DFT results

| Compound | Symmetry | Case | Method | Result |
|---|---|---|---|---|
| Al2CoRh2 | I4/mmm | - | TASK | density of states N(E) averaged over approximately E_F ± 0.2 eV 0.952 states/eV per atom; spin polarization ratio near the Fermi energy -72.83 %; largest single-site spin moment (m_max) 2.247 μ_B |
| HP1-SiS2 | - | [001] axis strained uniaxially by -3.6% | GLLB-SC | calculated minimum vertical band gap 5.651 eV |
| Sn2PtSrGe | I4mm | - | hybrid DFT (HSE06) | lowest q = 0 optical phonon frequency ν_opt (minus sign if imaginary) 74.21 1/cm |
| ZnAs2Te | R3m | - | HSE06+D3(BJ) | average volume per atom 23.7 Å³/atom |